Simulation summary

Formula; Symmetry; Case; Theory; Calculated band gap [eV]
TiNb5; Cmmm; (100) surface plane, film thickness 4.6 Å; HSEsol; 0.00